DFT results

CdFeRh₂ in P4/mmm, #123, transition: Curie
functional: r²SCAN linear response
mean-field Curie temperature by linear response: 1131 K
Curie-Weiss temperature by linear response: 1131 K
magnon bandwidth by linear response: 187 meV

AsMnPd in P6̄2m, #189, transition: Curie
functional: r²SCAN linear response
mean-field Curie temperature by linear response: 370 K
Curie-Weiss temperature by linear response: 370 K
magnon bandwidth by linear response: 67 meV
spin-wave stiffness by linear response: 262 meV Å²

AlFe₆Ge in P4/mmm, #123, transition: Curie
functional: r²SCAN linear response
mean-field Curie temperature by linear response: 1776 K
Curie-Weiss temperature by linear response: 1773 K
magnon bandwidth by linear response: 641 meV